DFT results

DFT-r2SCAN predicts that Ca5YbO6 (C2/m) has a mean Bader charge (Ca) of 1.50 e, a mean Bader charge (Yb) of 1.62 e and a mean Bader charge (O) of -1.52 e. DFT-r2SCAN gives IrZr3Sc3Te2 (P-62m) a mean Bader charge (Sc) of 1.39 e, a mean Bader charge (Zr) of 0.79 e, a mean Bader charge (Ir) of -2.87 e and a mean Bader charge (Te) of -1.83 e. DFT-r2SCAN gives Zr2CrS4 (C2/m) a mean Bader charge (Cr) of 1.19 e, a mean Bader charge (Zr) of 1.92 e and a mean Bader charge (S) of -1.26 e. DFT-r2SCAN gives Ba6Ag3Au (P21/m) a mean Bader charge (Ba) of 0.91 e, a mean Bader charge (Ag) of -1.30 e and a mean Bader charge (Au) of -1.57 e. r2SCAN+rVV10 predicts that ScBaTe3 (C2/m) has a mean Bader charge (Ba) of 1.42 e, a mean Bader charge (Sc) of 1.68 e and a mean Bader charge (Te) of -1.03 e. r2SCAN+rVV10 gives ReCs2Br6 (Fm-3m) a mean Bader charge (Cs) of 0.85 e, a mean Bader charge (Re) of 1.49 e and a mean Bader charge (Br) of -0.53 e. r2SCAN+U predicts that weberite InNiNa2F7 has a mean Bader charge (Na) of 0.91 e, a mean Bader charge (Ni) of 1.50 e, a mean Bader charge (In) of 2.20 e and a mean Bader charge (F) of -0.79 e. DFT-r2SCAN gives InPt4Rh (C2/m) a mean Bader charge (Rh) of 0.09 e, a mean Bader charge (Pt) of -0.30 e and a mean Bader charge (In) of 1.10 e. DFT-r2SCAN gives Ga3MgBa2 (Cm) a mean Bader charge (Ba) of 1.09 e, a mean Bader charge (Mg) of 1.15 e and a mean Bader charge (Ga) of -1.11 e. DFT-r2SCAN gives Sr5Mg4In4 (I4/m) a mean Bader charge (Sr) of 1.19 e, a mean Bader charge (Mg) of 1.06 e and a mean Bader charge (In) of -2.52 e. DFT-r2SCAN gives Mo2Y4Si3C3 (C2/c) a mean Bader charge (Y) of 1.67 e, a mean Bader charge (Mo) of 0.93 e, a mean Bader charge (Si) of -1.03 e and a mean Bader charge (C) of -1.81 e. DFT-r2SCAN predicts that AcP5 (P21/m) has a mean Bader charge (Ac) of 1.97 e and a mean Bader charge (P) of -0.39 e. DFT-r2SCAN gives GaNa3H6 (Cmc21) a mean Bader charge (Na) of 0.85 e, a mean Bader charge (Ga) of 1.07 e and a mean Bader charge (H) of -0.60 e. r2SCAN+rVV10 gives BaSiP2 (C2/c) a mean Bader charge (Ba) of 1.38 e, a mean Bader charge (Si) of 2.06 e and a mean Bader charge (P) of -1.72 e. r2SCAN+rVV10 gives ZrLaSb (P4/nmm) a mean Bader charge (La) of 1.17 e, a mean Bader charge (Zr) of 0.65 e and a mean Bader charge (Sb) of -1.82 e. DFT-r2SCAN gives Fe3Rh4 (I4/mmm) a mean Bader charge (Fe) of 0.51 e and a mean Bader charge (Rh) of -0.38 e. r2SCAN+rVV10 gives HgCsCl3 (P32) a mean Bader charge (Cs) of 0.89 e, a mean Bader charge (Hg) of 0.92 e and a mean Bader charge (Cl) of -0.60 e. DFT-r2SCAN gives GdRb3Sb2O6 (P-3m1) a mean Bader charge (Rb) of 0.83 e, a mean Bader charge (Gd) of 2.21 e, a mean Bader charge (Sb) of 1.71 e and a mean Bader charge (O) of -1.35 e. r2SCAN+rVV10 gives RbKSn2As2 (P3m1) a mean Bader charge (Rb) of 0.72 e, a mean Bader charge (K) of 0.75 e, a mean Bader charge (Sn) of 0.25 e and a mean Bader charge (As) of -0.99 e. DFT-r2SCAN predicts that Zn3AgIr2 (Cmmm) has a mean Bader charge (Ir) of -0.77 e, a mean Bader charge (Ag) of -0.08 e and a mean Bader charge (Zn) of 0.54 e. DFT-r2SCAN gives Zn2NiSr2P3 (P63/mmc) a mean Bader charge (Sr) of 1.41 e, a mean Bader charge (Ni) of -0.19 e, a mean Bader charge (Zn) of 0.62 e and a mean Bader charge (P) of -1.29 e. DFT-r2SCAN gives Sr6HoScB6O18 (R-3) a mean Bader charge (Sr) of 1.66 e, a mean Bader charge (Ho) of 2.26 e, a mean Bader charge (Sc) of 2.13 e, a mean Bader charge (B) of 2.39 e and a mean Bader charge (O) of -1.59 e. r2SCAN+rVV10 predicts that C18H18INOS (P-1) has a mean Bader charge (C) of 0.09 e, a mean Bader charge (H) of 0.07 e, a mean Bader charge (O) of -1.16 e, a mean Bader charge (N) of -1.30 e, a mean Bader charge (S) of 0.35 e and a mean Bader charge (I) of -0.72 e. DFT-r2SCAN gives AlGa3Ag4La2 (P-4m2) a mean Bader charge (La) of 1.56 e, a mean Bader charge (Ag) of -0.92 e, a mean Bader charge (Ga) of -0.14 e and a mean Bader charge (Al) of 1.00 e.